compound  system  theory  remark  result
the reaction AlH* → Al* + H* on W(110)  -  optB88-vdW//rev-vdW-DF2  the same calculation in rev-vdW-DF2 missed its lab check  activation barrier from the adsorbed reactant 0.06 eV
*CH3C(CH2)CH3 → *CH3C(CH2)CH2 + *H over Ru(0001)  -  RPBE//rev-vdW-DF2  -  activation barrier from the adsorbed reactant 0.64 eV; energy of the transition state relative to the gas-phase reactant 0.50 eV
dissociation of adsorbed HCOOH into adsorbed HCOO and H on F-precovered Mo(110) (10.7 F atoms per nm²)  lateral cell area: 1.12 nm²  r2SCAN+rVV10//rev-vdW-DF2  the same calculation in rev-vdW-DF2 missed its lab check on clean surfaces' barriers; the layer rearranges into a higher form than its reference, and a lower one may exist; the layer has a lower arrangement that the search missed; the barrier may be too high, as the path starts above the reactants' lowest state  activation barrier from the adsorbed reactant 0.94 eV; reverse activation barrier from the separately adsorbed products 2.05 eV
adsorbed-state dissociation Ni(CH3N(CH2)CH2CH2N(CH3)CH3)* → Ni* + CH3N(CH2)CH2CH2N(CH3)CH3* on NiAl(110) terminated by both Al and Ni  -  optB88-vdW//rev-vdW-DF2  the same calculation in rev-vdW-DF2 missed its lab check; the saddle has no imaginary mode on a rigid slab; DFT didn't follow the whole path  activation barrier from the adsorbed reactant 0.89 eV
reaction RhO(cod)* → RhO* + cod* on Rh(211)  cod: 1,5-cyclooctadiene  rev-vdW-DF2  this method missed its lab check  activation barrier from the adsorbed reactant 0.64 eV
the reaction Al(Me-amd)Cl2* → AlCl2* + Me-amd* on Al-terminated θ-CuAl2(001)  Me-amd: N,N'-dimethylacetamidinate  r2SCAN+rVV10//rev-vdW-DF2  the same calculation in rev-vdW-DF2 missed its lab check  activation barrier from the adsorbed reactant 0.65 eV; energy of the transition state relative to the gas-phase reactant -1.35 eV
MoO(NH2)Cl4* decomposition to MoO(NH2)Cl3* + Cl* over Mo/N-terminated β-Mo2N(001)  -  RPBE//rev-vdW-DF2  -  activation barrier from the adsorbed reactant 0.12 eV
decomposition step of surface-bound cyclic CH2CH2CH2CH2CH2CH2CH2CH2 to cyclic CH2CH2CH2CH2CH2CH2CH2CH plus adsorbed H on Ir(211)  -  optB88-vdW//rev-vdW-DF2  the same calculation in rev-vdW-DF2 missed its lab check  activation barrier from the adsorbed reactant 0.39 eV; energy of the transition state relative to the gas-phase reactant -0.70 eV